Computed values

amorphous InGaZnO4 of low density (5.53 g/cm³), mean spectrum of 8 random O atoms, defect-free, quenched sample 1, 1 eV broadening, energy scale calibrated to ZnO's measured peak by LAK with a full core hole on r²SCAN geometries (remark: such values missed their lab check; a learned potential made the glass) -> O K-edge absorption onset at a cross section of 0.25 Mb 531.65 eV, O K-edge XAS intensity-weighted average energy (IWAE, 528–548 eV) 538.36 eV, photon energy hν of the single maximum in the O K-edge photoabsorption cross-section 534.1 eV